Calculations on In4TeSeS2 (space group P3m1) ((0001)-plane biaxial strain: +1.5%) with DFT-HSE06 yield a computed band gap of 0.7 eV.
Calculations on ZrNbGe4 (space group F222) (cell parameters taken from TiNbGe4) with r2SCAN+rVV10 yield a computed band gap of 0.0 eV.
With DFT-PBE, we obtain for cadmium germanium nitride (space group P3m1) ((0001)-plane biaxial strain: +2%) a computed band gap of 0.0 eV.
Calculations on gallium antimonate (space group P3121) with DFT-PBE yield a computed band gap of 2.2 eV.
With HSE06@PBE, we obtain for Si3GeSn2 (space group I-4m2) (at 1 gigapascals) a computed band gap of 0.8 eV.
With GW (G₀W₀@PBE), we obtain for Mg2ZnO3 (space group P-3m1) a computed band gap of 5.5 eV.
Calculations on CsBaSb4 (space group Pm) (biaxially strained by +1% in the (100) plane, cell otherwise fixed) with PBE+D3 yield a computed band gap of 0.0 eV.
Calculations on Al3As2Sb (space group I-4m2) ((001)-plane biaxial strain: +2%) with B3LYP yield a computed band gap of 2.3 eV.